| Compound | Space group | Functional | Theoretical bandgap [eV] |
|---|---|---|---|
| tetragonal Ga2Pd3 | No. 139 | hybrid DFT (HSE06) | 0.0 |
| tetragonal LiYO2 | I41/amd | HSEsol+SOC | 5.9 |